compound, symmetry, system, method, result
YGaAlN3, Cm, +0.75% uniaxial strain along [001], GGA-PBE, E_strain 0.360 meV/atom; uniaxial stress (tension positive) 1.327 GPa
SnZrBa2O6, No. 123, uniaxial [110] strain of +2%, rigid-ion Morse (force field), E_strain 4.446 meV/atom; uniaxial stress (tension positive) 4.792 GPa
Ti2CaSrO6, No. 121, ε_biax = -1.5% in the (001) plane, GGA-PBE, E_strain 5.583 meV/atom; average in-plane stress (tensile positive) -4.709 GPa
IrCoSi2, P21, +1.2% uniaxial strain along [001], GGA-PBE, E_strain 0.756 meV/atom; uniaxial stress (tension positive) 1.635 GPa
ordered Sn0.5Si4.5C, No. 143, ε_biax = +2% in the (0001) plane, PET-OMAD-S (machine-learned potential), E_strain 10.25 meV/atom; average in-plane stress (tensile positive) 4.706 GPa
chalcopyrite copper indium diselenide, No. 122, uniaxial [001] strain of -2%, r²SCAN, E_strain 1.175 meV/atom; uniaxial stress (tension positive) -0.746 GPa
NiCoFe2, No. 25, +2.4% shear deformation between [001] and [010], SevenNet-0 (machine-learned potential), E_strain 0.428 meV/atom; shear stress σ_s 0.503 GPa
gray selenium (Se), -, ε_biax = -1.6% in the (0001) plane, PBE+D3(BJ), E_strain 1.423 meV/atom; average in-plane stress (tensile positive) -0.547 GPa
Ga8P3As2Sb3, No. 6, ε_biax = -1.2% in the (100) plane, LDA, E_strain 3.438 meV/atom; average in-plane stress (tensile positive) -1.997 GPa
ordered Mg0.5Zn0.5O, No. 115, +3% shear deformation between [100] and [001], rigid-ion Morse (force field), E_strain 2.092 meV/atom; shear stress σ_s 1.883 GPa
Pt3SnS2Se6, -, "2D form, ε_xx = +1.6%, other strain components zero, x ∥ shortest lattice vector", GGA-PBE, E_strain 2.308 meV/atom; 2D uniaxial stress σ (positive in tension) 1.178 N/m
tin disulfide, No. 227, ε_biax = -0.5% in the (001) plane, GGA-PBEsol, E_strain 0.254 meV/atom; average in-plane stress (tensile positive) -0.340 GPa
6H-silicon carbide, No. 186, ε_biax = -1.6% in the (0001) plane, PET-OMAD-S (machine-learned potential), E_strain 9.766 meV/atom; average in-plane stress (tensile positive) -9.679 GPa
GeSi2O6, C222, -1% uniaxial strain along [001], r²SCAN, E_strain 0.378 meV/atom; uniaxial stress (tension positive) -0.804 GPa
rutile titanium dioxide, -, ε_biax = +3% in the (001) plane, Buckingham (force field), E_strain 24.07 meV/atom; average in-plane stress (tensile positive) 12.12 GPa
Mo2AlAgO8, No. 3, ε_biax = -3% in the (001) plane, MACE-MPA-0 (machine-learned potential), E_strain 11.92 meV/atom; average in-plane stress (tensile positive) -5.773 GPa